Simulation summary

the gas-phase reaction B(NMe2)(OH)2 → B(NMe2)(OH) + OH
functional: a collision-limit estimate on ωB97M(2)//PBE0-D3(BJ)
remark: not checked against measurements
log₁₀ of the upper-bound high-pressure-limit rate coefficient in s⁻¹ at 200 °C: -47.5
log₁₀ of the upper-bound high-pressure-limit rate coefficient in s⁻¹ at 300 °C: -35.9
log₁₀ of the upper-bound high-pressure-limit rate coefficient in s⁻¹ at 400 °C: -27.8

HfZrO4 (Pc), substitutional fluorine on the oxygen site, spin-1/2 center of approximate C1 symmetry in the 0 charge state, on the O site bonded to 1 Hf and 2 Zr (mean bond length 2.11 Å), polar o-phase, Hf and Zr ordered on alternate (001) planes
functional: r2SCAN on HSE06 geometries
total fluorine spin population: 0.01 electrons
total hafnium spin population: 0.13 electrons
total oxygen spin population: 0.28 electrons
total zirconium spin population: 0.57 electrons

hydroxylated m-ZrO2(-111) with 4.5 × 10¹⁴ bridging OH/cm², reaction Ru(EtCp)(NC4H4) → Ru(NC4H4)* + EtCp* (Ru(EtCp)(NC4H4) = (ethylcyclopentadienyl)(pyrrolyl)ruthenium), A = 1.33 nm², P = 10 Pa
functional: transition-state theory on optB88-vdW//r2SCAN+rVV10
remark: r2SCAN+rVV10 missed its lab check on sticking probabilities; with estimated vibrations
log10 of the surface reaction rate constant relative to the adsorbed state, k in s⁻¹, T = 250 °C: -13.2

the first intermediate in the aqueous cleavage of the Si-Si bond of SiH(OSiH3)2-SiH3 (a cluster model of silicon's native oxide) by OH⁻, 3 further explicit waters, etchant at 1 mol/L, associative path; at this point: adduct
functional: B3LYP-D4/C-PCM
interatomic distance r(Si-Si) for the bond to the departing group: 2.351 Å